Simulation summary

## isolated neutral Sc–Y diatomic system, lowest potential curve found, separated-atom asymptote set to zero
scalar-relativistic ωB97M-V results
remark: not checked against measurements
interaction energy at a separation of 0.25 Å: 8718.3 eV
interaction energy at a separation of 0.3 Å: 5747.4 eV
interaction energy at a separation of 0.35 Å: 3994.1 eV
interaction energy at a separation of 0.4 Å: 2747.6 eV
interaction energy at a separation of 0.45 Å: 1952.1 eV
interaction energy at a separation of 0.5 Å: 1434.9 eV

## the aqueous reaction H2O2 + SiH(GeH3)(SiH3)2 → H2O + Si(OH)(GeH3)(SiH3)2, undissociated molecules at 1 mol/L in pure water, no explicit solvent
PBE0-D3(BJ)/SMD//B3LYP-D4 results
remark: checked against only a few measurements
Gibbs free energy change for the reaction at 25 °C: -386.8 kJ/mol

## the gas-phase dissociation NiCl2(py) → NiCl(py) + Cl, py: pyridine
r2SCAN-D4//ωB97X-D3(BJ) results
remark: not checked against measurements
bond dissociation energy (BDE) at 0 K: 3.54 eV

## CoSi2(111) without adsorbates, its outer trilayer consisting of one Co plane between two Si planes, C atom (bonded to 3 H and Si; one of 2 alike) of intact adsorbed SiMe2(NMe2)2, surface coverage 0.91 nm⁻²
r2SCAN on r2SCAN+rVV10 geometries results
remark: the hole is probably overscreened in this small cell
final-state Bader charge of C, including the core-hole charge: -1.46 e
core-hole-induced increase in the adsorbate's Bader electron count (overestimates CT): 0.39

## Mn-containing symmetric tilt CSL boundary Σ13 (431)[-111] in fcc-Cu, substituted for Cu, areal solute concentration 1.02 atoms/nm²
DFT (LDA) results
local magnetic moment on the Mn solute: 3.74 μ_B

## CH3CH(CH3)OH(ads) on PhEt/Ru(0001) (PhEt coverage 1.3 nm⁻²), 1.59 nm² cell, PhEt: ethylbenzene
optB88-vdW//rev-vdW-DF2 results
remark: the same calculation in rev-vdW-DF2 missed its lab check on clean surfaces; the clean surface's cell may differ in width
change in adsorption energy relative to the clean surface (positive = weaker binding): 0.08 eV

## SiI2OC(CH3)(CHC(CH3)(O)) adsorbed at the Ni/Si-terminated (111) face of NiSi
rev-vdW-DF2 results
remark: some starts fell apart, so it may be short-lived
minimum bond length from adsorbed-species carbon to surface nickel: 2.26 Å
minimum bond length from adsorbed-species oxygen to surface silicon: 1.70 Å
minimum bond length from adsorbed-species carbon to surface silicon: 1.97 Å
nearest-neighbour distance from adsorbate Si to surface Si: 2.32 Å
length of the longest C-C bond within the adsorbed species: 1.53 Å
max. C-O bond length (adsorbate): 1.44 Å

## gaseous BH2(NEtMe)
PBE0-D3(BJ) results
electric dipole moment: 2.03 D
E(HOMO): -7.39 eV
computed HOMO–LUMO gap: 7.19 eV
zero-point vibrational energy: 350.4 kJ/mol
S° at T = 298 K: 331 J/(mol K)
harmonic vibrational frequency of the most intense IR band: 2645 cm-1

## the reactant complex of the gas-phase oxidative addition MoHCp(CO)2 + NH3 → MoH2(NH2)Cp(CO)2, singlet
r2SCAN-D4//ωB97X-D3(BJ) results
remark: not checked against measurements
298 K enthalpy referenced to the isolated reactants: -128.8 kJ/mol

## otherwise clean Si0.5Ge0.5(001)-2×1, strained to the lattice of Si (−2.0%), reaction BCl2* → BCl* + Cl* (decomposition of an adsorbed fragment; the group's Cl moves to a surface Si atom that is two bonds from its site, and its B atom bonds to a surface Ge atom that is two bonds from its site) at the two atoms of one dimer (Si-BCl2 and Si-Cl), 2.36 nm² cell
r2SCAN+rVV10 results
remark: not checked against measurements; one random arrangement of the alloy
reaction energy for forming the product at the most favorable site found: -0.36 eV

## reaction Rh(EtCp)* → Rh* + (EtCp)* on Rh(111)
harmonic transition-state theory on r2SCAN+rVV10//rev-vdW-DF2 results
remark: the same calculation in rev-vdW-DF2 missed its lab check on barriers; DFT didn't follow the whole path; the slab's lower magnetic state isn't used
log10(k1/s⁻¹), forward step, T = 200 °C: 2.7
log10(k1/s⁻¹), forward step, T = 300 °C: 4.4
log10(k1/s⁻¹), forward step, T = 400 °C: 5.6
base-10 logarithm of the per-site reverse rate constant in s⁻¹ at 300 °C and unit coverages: 5.6

## the aqueous cleavage of the Ge-O bond of GeF3-OGe(OH)3 (a cluster model of GeO2) by HCl, 3 further explicit waters, etchant at 1 mol/L, its parts already together, associative path
LC-ωPBE-D3(BJ)/SMD//B3LYP-D4 results
remark: this method missed its lab check
largest free energy barrier at 25 °C measured from the reactants or any preceding minimum: 23.1 kJ/mol
log10(k_Eyring/s⁻¹) per bond at 25 °C with 1 mol/L pre-associated etchant: 8.7

## Ge(110):H, reaction PH3(g) + H* → PH2* + H2(g) (exchange with a surface group; the two bonds swap partners) at a surface Ge atom, 1.36 nm² surface cell
r2SCAN+rVV10 results
remark: not checked against measurements
E_ads before reaction (negative = bound): -0.15 eV
reaction energy after desorption of the gaseous product, relative to the separated reactants: -0.30 eV
ΔE_rxn from the separated reactants to the adsorbed products, prior to desorption: -0.33 eV
desorption energy of the gaseous product: 0.03 eV

## nitrogen-on-oxygen substitutional defect in InGaZnO4 (amorphous), former O site (originally 3 × In at 2.06/2.21/2.24 Å, 1 × Zn at 2.16 Å)
HISS results
remark: a learned potential made the glass; not checked against measurements, and a related check on crystals missed; one site in one model; includes a lasting rearrangement of the glass
ΔE for filling V_O with ½N2 (q = 0 → -1, EF = E_CBM, negative if favorable): 0.07 eV
ΔE for filling V_O with ½N2 (q = +2 → -1, EF = E_CBM, negative if favorable): -1.69 eV

## non-crystalline In–Ga–Zn oxide with [In]:[Ga]:[Zn] = 2:2:1, O atom (bonded to 1 In, 2 Ga and 1 Zn; 3.41 Å from the defect) at interstitial H (charge -1; as a hydroxyl; nearest metals Zn at 2.5 Å, In at 2.6 Å, In at 2.6 Å, Zn at 2.9 Å and Ga at 3.0 Å)
DFT-r2SCAN results
remark: not checked against measurements; a learned potential made the glass; metals trap two of the electrons, and in HSE06 such forms are almost never as stable as charge +1; includes a lasting rearrangement of the glass; without the cell's charged background, about 0.2 eV higher per unit of positive charge; with the core hole its sign may differ
initial-state contribution to the O 1s binding energy shift from the average over O atoms in the defect-free film: 0.36 eV
ΔEB(O 1s, initial state) with respect to the same site in the defect-free cell: -0.20 eV

## MoOF4⁻(g) → MoOF3⁻(g) + F(g)
ωB97M-V//ωB97X-D3(BJ) results
remark: not checked against measurements
fragmentation energy at 0 K: 5.39 eV

## gaseous ZrCpH⁺, doublet, cation of: (cyclopentadienyl)hydridozirconium
ωB97X-D3(BJ) results
Hirshfeld charge of the zirconium atom: 0.92 e
Hirshfeld charge on the Cp ligand: 0.21 e
Hirshfeld charge q of the H atom bonded only to the central Zr: -0.13 e
net Hirshfeld spin population at the Zr site: 0.88
Hirshfeld spin population of the cyclopentadienyl (Cp) group: 0.11
Hirshfeld spin on the terminal H bound directly to the central Zr: 0.00

## gas-phase dissociation Ta(O)Me2 → Ta(O)Me + CH3
CCSD(T)//ωB97X-D3(BJ) results
remark: not checked against measurements
bond dissociation energy (BDE) at 0 K: 3.28 eV

## rutile TiO2 supercell (8 formula units) containing 1 oxygen vacancy and 2 In substituting for Ti, lowest-energy ordering found, stress-free Imm2 structure, ideal rutile setting with a ≤ b
DFT-PBEsol results
remark: not checked against measurements
lattice parameter along the a axis: 4.696 Å
lattice parameter b: 4.696 Å
cell parameter along the c axis: 3.073 Å
V/f.u.: 33.79 Å3
greatest deviation of any interaxial angle from 90°: 4.2 degrees

## a-SiO2 surface at a coverage of 4.1 OH/nm², band of the torsion of OH bonded to Si (mixed with the motion of the slab's own bonds; skeletal bend at Si bonded to four O; the lower in wavenumber of 2 such; one mode per cell) at the reacting site after the step O-H* + Hf(NEtMe)4 → O-Hf(NEtMe)3* + HNEtMe, cell area 1.5 nm²
rev-vdW-DF2 results
remark: such values missed their lab check in r2SCAN+rVV10; one small patch, and a learned potential made the glass; the product may have lower forms; less sure, as it couples to atoms that were held
harm. freq.: 788 cm-1

## gaseous LaCl2I⁻, doublet, anion of: dichloroiodolanthanum
ωB97X-D3(BJ) results
central atom–ligand distance d(La–Cl): 2.675 Å
d(La–I): 3.008 Å
Cl–La–Cl interatomic angle: 119 degrees
smallest ∠(Cl–La–I): 120 degrees
∠(Cl–La–I)_max: 121 degrees

## gas-phase reaction AlCl3(PH3) → AlCl3 + PH3
CCSD(T)//PBE0-D3(BJ) results
bond dissociation energy at 298 K (as an enthalpy): 73.8 kJ/mol

## gaseous Se(iPr)⁻, singlet, anion of: isopropylselenium
ωB97X-D3(BJ) results
Hirshfeld charge of the selenium atom: -0.66 e
isopropyl Hirshfeld charge: -0.34 e

## rutile TiO2 with 1 Ti replaced by Ge in a supercell of 8 formula units, film orientation: (101), in-plane lattice: clamped to IrO2, space group: P-1, axes: ideal rutile cell
DFT (LDA) results
remark: the same calculation in r2SCAN+rVV10 missed its lab check; r2SCAN+rVV10 missed a lab check of how strain shifts anatase's soft mode; undoped rutile TiO2 comes out much too soft
frequency of the a-polarised soft phonon: 85 cm-1
polar soft-mode frequency ωSM along b: 85 cm-1
c-axis soft-mode frequency: 114 cm-1
fractional soft-mode contribution to ε_ion along a: 0.21
b-axis soft-mode contribution normalized to the b-axis ionic dielectric constant: 0.10
c-axis soft-mode contribution normalized to the c-axis ionic dielectric constant: 0.37